{"compound": "Mg14InBi", "space_group": "P-6m2", "system": "In(i) (q = 0), 48-atom supercell", "method": "DFT (r2SCAN)", "DOS within ~0.4 eV of E_F [states/eV per atom]": 0.399}
{"compound": "SrLaZn2Si2", "space_group": "P-3m1", "system": "(11-20) surface, 6.3 Å film", "method": "r²SCAN+D4", "calculated bandgap energy [eV]": 0.00}
{"compound": "Sr2ScNbO6", "space_group": "P21/c", "system": "Cl(O) (site 2 of 3), 1/24 substitution", "method": "r²SCAN+D3(BJ)-ATM", "remark": "doubtful", "net spin magnetic moment per cell [Bohr magnetons]": 0.000, "largest on-site spin moment [Bohr magnetons]": 0.000}
{"compound": "Hf3PTe3", "space_group": "P21/m", "system": "Te(i) (q = 0), 28-atom cell, μ_i = μ_i(pure element)", "method": "hybrid DFT (HSE06)", "remark": "doubtful: it includes the strain energy of another functional's geometry", "defect formation enthalpy ΔH_f [eV]": 3.31}